Simulation summary

Formula, Symmetry, Case, Functional, Remark, ΔH_f (E_F = E_VBM + E_g/2) [eV], q minimizing the formation energy E_f(q) at E_F = E_g/2 above the VBM [e], Formation energy at the VBM for charge state 0 [eV], Formation energy at the VBM for charge state -2 [eV]
tetragonal lead titanium oxide, "P4mm, #99", "Ba incorporated on the Ti sublattice (Ba_Ti), with the pure elements as reservoirs", HSE, a hybrid suits this metal reservoir poorly; not checked against measurements, 4.90, -2, 6.81, 8.01